First-principles data

Task: estimate the r²SCAN result for Hg₃ZnSe₄ in Amm2, orthorhombic.
Answer: volume 27.8 Å³ per atom